Computed values

crystal; space group; case; method; result; experiment
cubic BAs; -; -; DFT (LDA); "cell length a 4.748 angstrom; crystal density 5.320 g cm⁻³; avg. NN distance r_NN 2.056 angstrom"; a = 4.78 Å (zincblende, 298 K), density 5.22 g/cm³ (zincblende, 300 K)
tetragonal Cu6PtGa; No. 123; -3% biaxial strain in the (110) plane; DFT-PBE; "cell length a 3.777 angstrom; unit cell dimension c 7.100 angstrom; crystal density 10.62 g cm⁻³; avg. NN distance r_NN 2.573 angstrom; d_min(Pt–first shell) 2.579 angstrom; distance from platinum to the furthest atom in its first coordination sphere 2.759 angstrom"; -
monoclinic CdPTe3; No. 12; -2.25% uniaxial strain along [100]; PBE+D3(BJ); "cell length a 6.824 angstrom; lattice parameter b 12.20 angstrom; unit cell dimension c 7.412 angstrom; crystal density 5.912 g cm⁻³; avg. NN distance r_NN 2.526 angstrom; d_min(Cd–first shell) 2.989 angstrom"; -
In2Al2S5O; C2; -1% uniaxial strain along [100]; DFT-PBEsol; "cell length a 10.62 angstrom; lattice parameter b 6.135 angstrom; unit cell dimension c 6.404 angstrom; crystal density 4.318 g cm⁻³; avg. NN distance r_NN 2.247 angstrom; d_min(Al–first shell) 2.049 angstrom"; -